When a Cr substitutional on Cd in wurtzite cadmium selenide is calculated with HSE06 (remark: this method missed its lab check on levels), the PL FWHM (300 K, electron capture, initial charge +1) is 0.33 eV.

We ran DD-RSH-CAM on a Rh substitutional on Ti in anatase titanium dioxide and found that its emission linewidth at 300 K for hole capture by the -1 charge state is 0.66 eV.

When a Li substitutional on Al in corundum (alumina) is calculated with DD-RSH-CAM, the PL FWHM (300 K, electron capture, initial charge -1) is 0.89 eV.

When a Na substitutional on Zn in indium gallium zinc oxide (ZnInGaO4) [R3m, rhombohedral] is calculated with HSE06 (remark: a lower state may be missing; not checked against measurements), the PL FWHM (300 K, electron capture, initial charge 0) is 0.64 eV.

We ran DD-RSH-CAM on an Y substitutional on B in hexagonal boron nitride and found that its PL FWHM (300 K, electron capture, initial charge +1) is 0.73 eV.

We ran DD-RSH-CAM on a Ni substitutional on Al in InAl7N8 [Cm, monoclinic] (chemically ordered alloy, 2a site, 4 N neighbors, mean bond length 1.91 Å) (remark: this method missed its lab check on levels) and found that its PL FWHM (300 K, electron capture, initial charge 0) is 0.65 eV.

We ran HSE06 on a Cu substitutional on Y in YAl3N4 [Cm, monoclinic] (ordered alloy) (remark: this method missed its lab check on levels) and found that its PL FWHM (300 K, electron capture, initial charge 0) is 0.50 eV.

We ran HSE06 on a Fe substitutional on Cd in cubic cadmium sulfide [F-43m, cubic] (remark: this method missed its lab check on levels) and found that its PL FWHM (300 K, electron capture, initial charge +1) is 0.36 eV.

We ran HSE06 on Au on Si's site in GeSi3 [P-4m2] (an ordered alloy, on the 2g site with 2 Si + 2 Ge neighbours at a mean 2.38 Å) (remark: this method missed its lab check on levels) and found that its emission linewidth at 300 K for hole capture by the -1 charge state is 0.16 eV.

When O on P's site in zinc-blende BP [F-43m] is calculated with HSE06 (remark: this method missed its lab check on levels), the PL FWHM (300 K, electron capture, initial charge +1) is 0.25 eV.

When an Au substitutional on Si in 4H-silicon carbide [P6_3mc, hexagonal] (Wyckoff 2b site, 4-fold coordinated by C, mean neighbour distance 1.89 Å) is calculated with DD-RSH-CAM, the emission linewidth at 300 K for hole capture by the -1 charge state is 0.36 eV.

We ran DD-RSH-CAM on an interstitial Ru atom in ferroelectric lithium niobate [R3c, rhombohedral] (remark: a lower state may be missing; the guest may have taken a host atom's site; this method missed its lab check on levels) and found that its emission linewidth at 300 K for hole capture by the +3 charge state is 0.70 eV.

When Cd on Si's site in α-Si3N4 [P31c] (on the 6c site with 4 N neighbours at a mean 1.73 Å) is calculated with DD-RSH-CAM, the PL FWHM (300 K, electron capture, initial charge -1) is 0.70 eV.

When an interstitial Co atom in rhombohedral germanium telluride is calculated with DD-RSH-CAM (remark: a lower state may be missing; this method missed its lab check on levels), the emission linewidth at 300 K for hole capture by the +1 charge state is 0.19 eV.

When As on Be's site in wurtzite BeO [P63mc] is calculated with HSE06, the emission linewidth at 300 K for hole capture by the 0 charge state is 0.90 eV.

We ran DD-RSH-CAM on Si on As's site in zinc-blende AlAs [F-43m] (remark: this method missed its lab check on levels) and found that its PL FWHM (300 K, electron capture, initial charge 0) is 0.31 eV.